Q: What does PBE0-D3(BJ)/SMD//B3LYP-D4 give for the aqueous cleavage of the Si-O bond of Si(OSiH3)(OH)2-OSiH3 (a cluster model of SiO2) by water (helped by H3PO4) (3 further explicit waters, etchant at 1 mol/L, an alternative to the lowest path found, associative path) (remark: this method missed its lab check)?
A: The free energy of activation ΔG_act (25 °C, max. rise from reactants or any prior minimum) is 84.1 kJ/mol.

Q: What does r2SCAN + dilute-defect thermodynamics give for silicon antisite on the cobalt site paired with cobalt interstitial in CoSi in P213, cubic (minimum-energy arrangement from the configurations searched) (remark: not checked against measurements)?
A: The Arrhenius formation energy at 300 °C at exact stoichiometry is 6.43 eV, the apparent activation energy of defect formation at 300 °C for a 0.2 at.% Co excess is 6.98 eV and the apparent activation energy of defect formation at 300 °C for a 0.2 at.% Si excess is 5.33 eV.

Q: What does ωB97X-D3(BJ) give for the product complex for the gas-phase ligand-exchange reaction MoO2I2 + Zn(C2H5)2 → MoO2(C2H5)I + Zn(C2H5)I (2S+1 = 1)?
A: The distance between the Mo and I atoms whose bond is broken in the reaction is 4.08 Å, the MBO(Mo–I) for the bond broken during the reaction is 0.04, the distance between the Zn and C atoms whose bond is broken in the reaction is 4.44 Å, the MBO(Zn–C) for the bond broken during the reaction is 0.00, the molybdenum–carbon distance for the bond that the reaction forms is 2.07 Å and the Mo–C Mayer BO (bond made in the reaction) is 1.08.

Q: What does scalar-relativistic PBE0 give for a free pair of neutral molybdenum and hafnium atoms (lowest state found, referenced to the free atoms) (remark: not checked against measurements; lacks spin-orbit coupling, which matters here)?
A: The interaction potential at an internuclear distance of 1.1 Å is 125.2 eV, the interaction potential at an internuclear distance of 1.2 Å is 75.19 eV, the interaction potential at an internuclear distance of 1.3 Å is 44.51 eV, the interaction potential at an internuclear distance of 1.4 Å is 25.56 eV, the interaction potential at an internuclear distance of 1.5 Å is 13.99 eV and the interaction potential at an internuclear distance of 1.6 Å is 7.173 eV.

Q: What does transition-state theory on r2SCAN+rVV10 give for methoxo(methyl)bis(methylcyclopentadienyl)hafnium adsorbed on a full inhibitor layer of acetic acid (bound by AcOH + OH* → C2H3O2* + H2O; 6.7 per nm²), less one molecule per cell, on a-HfO2 with an OH site density of 6.7 sites/nm² (10 Pa gas pressure, 1.19 nm² cell) (remark: not checked against measurements; one patch of a glass that a learned potential made; with estimated vibrations)?
A: The log10 of the equilibrium site occupancy (fraction of sites) by the intact molecule at 250 °C, neglecting reactions is -8.6.

Task: estimate the rev-vdW-DF2 result for RuH adsorption on Ru/Si-terminated CsCl-type RuSi(110).
Answer: minimum adsorbate–surface Ru–Si distance 2.26 Å, shortest Ru(adsorbate)–Ru(surface) bond length 2.68 Å, minimum adsorbate–surface H–Ru distance 1.76 Å and r(Ru–H) within the adsorbate 1.77 Å

Q: What does r2SCAN with HSE06 band edges give for interstitial Ti in monoclinic ZrO2 in P21/c (remark: a lower state may be missing; an unsure finite-size correction; such peaks were too low in GaN)?
A: The PL peak position for radiative electron capture by the +4 charge state is 1.70 eV.

Q: What does HSE06-D3(BJ)//r2SCAN+rVV10 give for the reaction SiMe3(OMe) → SiMe3* + OMe* (SiMe3(OMe) = methoxytrimethylsilane) on a-Al2O3 with an OH site density of 7.2 sites/nm² (slab cell with a surface area of 1.11 nm²) (remark: r2SCAN+rVV10 missed its lab check on barriers; one patch of a glass that a learned potential made; the slab has a lower form)?
A: The energy barrier with respect to the adsorbed state is 1.12 eV and the energy of the transition state with respect to the separated reactants is -0.05 eV.

Q: What does r2SCAN on HSE06 geometries give for As_Si-F_O in α-quartz SiO2 in P3221, trigonal (charge +1, spin 1/2, about C1 symmetry, nucleus: O with 1 Si at 1.66 Å and 1 As at 1.72 Å, 1.72 Å from the atom with the most spin) (remark: this charge is never the stable one; in a test radical the isotropic part was over 25% off the all-electron value)?
A: The ¹⁷O A_iso is -30.1 MHz and the ¹⁷O anisotropic HFCC A_aniso (A∥ = A_iso + 2A_aniso) is -26.0 MHz.

Task: estimate the CCSD(T)//ωB97X-D3(BJ) result for the gas-phase dissociative electron attachment e⁻ + AlMe(OEt) → AlMe + OEt⁻ (remark: not checked against measurements).
Answer: 0 K thermochemical limit for the reaction 1.71 eV

Task: estimate the transition-state theory on r2SCAN+rVV10 result for bis(ethylcyclopentadienyl)ruthenium adsorbed on a full inhibitor layer of diethyl disulfide (bound by Et2S2 → 2 C2H5S*; 2.5 per nm²), less one molecule per cell, on clean Ru(0001) surface (10 Pa gas pressure, 1.57 nm² cell) (remark: not checked against measurements; with estimated vibrations).
Answer: log10 of the equilibrium site occupancy (fraction of sites) by the intact molecule at 250 °C, neglecting reactions -2.6

Task: estimate the RPBE//r2SCAN+rVV10 result for the etch step (*N)2(*NH)Si(NH2) + H2O(g) → (*N)2(*NH)Si(OH) + NH3(g) (H2O replacing NH2) on amorphous Si3N4 with 4.3 NH2 and 4.3 NH per nm² (at the Si that starts bonded to N at 1.71, N at 1.71, N at 1.81 and N at 1.85 Å, whose 1.71 Å bond breaks, 1.16 nm² cell) (remark: not checked against measurements; its edge-sharing tetrahedra may be unusually reactive; one patch of a glass that a learned potential made; one site of one small amorphous model; other bonds change too; the surface is metastable, as it has a lower form).
Answer: energy of reaction for infinitely separated reactants and products -0.75 eV and energy of the adsorbed products relative to the separated reactants -0.92 eV

Task: estimate the r²SCAN result for a thin-film stack with amorphous HfO2 over amorphous SiO2 (at interface 1) (remark: one small model of the interface; the same calculation in HSE06 missed its lab check).
Answer: EV(a-HfO2) − EV(a-SiO2) 0.75 eV and conduction band minimum of amorphous SiO2 relative to the conduction band minimum of amorphous HfO2 1.17 eV

Q: What does DD-PBE0 give for missing oxygen atom in an amorphous InGaZnO4 network quenched at 3 K/ps (realization no. 6 of the 168-atom cell, electron chemical potential at the CBM, atomic reference ½O2) (remark: a learned potential made the glass; not checked against measurements)?
A: The formation energy of the most favorable site in the +2 charge state is 2.96 eV and the formation energy of the most favorable site in the 0 charge state is 2.75 eV.

Q: What does HSE06 on r2SCAN+rVV10 geometries give for paired Al_Zr and V_O at the 180° DW on (100) in o-ZrO2 (Pca2_1) (with the tetragonal pattern reversed and the polar layers in register, charge +1, defect at (0, 0, 0) and (0.25, -0.25, 0.25) of the non-polar parent's cell, 3-fold O site, one defect per 51 Å² of wall) (remark: not checked against measurements; the defect changes its form as the wall passes; a layer can be half reversed, so the wall's places are only nominal; uncorrected for its images' field, which can attract the wall)?
A: The defect–wall interaction energy, with attraction counted as positive is 1.122 eV.

Q: What does RPBE//rev-vdW-DF2 give for an adlayer of atomic H on Si-terminated tetragonal MoSi2(112) (1.24 nm² cell) (remark: not checked against measurements; the surface itself rearranges; at best metastable in rev-vdW-DF2; may be far too high, as forms that rebuild the surface were set aside)?
A: The average formation energy per adsorbed species at 23.4 per square nanometre, relative to H2 in the gas phase is 0.13 eV.

Task: estimate the r2SCAN-D4/SMD//B3LYP-D4 with no outer waters result for the aqueous conversion of [TeO(C6H4O2)(OH)3]⁻ (octahedral, singlet, ligand bound by 2 phenolic O) to [TeO(C6H5O2)(OH)4]⁻ (octahedral, singlet, ligand bound by 1 phenolic O, protonated at phenolic O) (balanced by liquid water; ligand, in any protonation state: catecholate) (remark: not checked against measurements).
Answer: ΔG° at 25 °C 23.9 kJ/mol

Q: What does PBEsol give for the band of the Si-H stretch of SiH bonded to Ge and two Si (one mode per cell) at the reacting site before the step H* + H* → H2(g) (at two bonded surface atoms (Ge-H and Ge-H)) on Si(110) with an adlayer of H (A_cell = 1.3 nm²)?
A: The ⟨d⟩ of the stretching bonds is 1.508 Å.

Task: estimate the scalar-relativistic CCSD(T) result for an isolated pair of neutral Te and Re atoms (lowest electronic state found, spin-unrestricted) (remark: unlike r2SCAN's).
Answer: number of unpaired electrons (nα − nβ) at r = 2 Å 3

Q: What does r2SCAN + a Boltzmann size-effect model give for β-WB in Cmcm, orthorhombic (J ⟂ [001] within the (010) surface plane, single crystal, Fuchs-Sondheimer-type diffuse surfaces with p = 0) (remark: not checked against measurements; its bulk resistivity comes from a calculation that missed its lab check)?
A: The 295 K resistivity of a 5 nm-thick film is 25.2 μΩ cm, the 295 K resistivity of a 10 nm-thick film is 20.9 μΩ cm and the 295 K resistivity of a 20 nm-thick film is 18.7 μΩ cm.

Task: estimate the r²SCAN result for the Ru-F complex formed by replacing two Cu atoms with one Ru and one F in Cu in Fm-3m, cubic (108-site supercell, 2.90 Å apart, on lattice sites 2.53 Å apart, sharing no host neighbours).
Answer: V_rel(pair) − ΣV_rel(isolated defects) -0.4 Å³, maximum displacement d_max of the host atoms 0.08 Å, net Bader charge of ruthenium -0.20 e, d_min(Ru-Cu) 2.54 Å, distance of the ruthenium atom from its nominal lattice position 0.06 Å and net Bader charge of fluorine -0.75 e

Q: What does PBE0-D3(BJ)//ωB97X-D3(BJ) give for the gas-phase dissociative ionization e⁻ + WF(NH2) → W(NH2)⁺ + F + 2 e⁻ (remark: not checked against measurements; a ground state's spin is unsure)?
A: The 0 K thermochemical limit for the reaction is 12.57 eV.

Task: estimate the r²SCAN result for grain-boundary C in bcc Mo, S3 (112)[1-10] symmetric tilt boundary (area per solute atom of 0.73 nm²) (remark: only its sign was checked against measurements).
Answer: Rice-Wang change in work of separation per solute atom, solute at its most stable site on either fracture surface (negative if embrittling) -0.26 eV and W_sep(segregated) − W_sep(clean), solute at the lowest-energy site on either fracture surface -0.06 J/m^2

Q: What does harmonic transition-state theory on r2SCAN+rVV10//rev-vdW-DF2 give for Cl–H bond scission of HCl* to Cl* + H* over the Si termination of Mo3Si(110) (remark: the same calculation in rev-vdW-DF2 missed its lab check on barriers; the saddle is mainly another motion than the bond's breaking)?
A: The log10(k1/s⁻¹), forward step, T = 200 °C is 12.7, the log10(k1/s⁻¹), forward step, T = 300 °C is 12.8, the log10(k1/s⁻¹), forward step, T = 400 °C is 12.8, the lg(k_rev/s⁻¹) at 300 °C, site-normalised, unit coverages is 6.1 and the log10 of the reactive uptake coefficient per gas-surface collision at T = 300 °C is 0.0.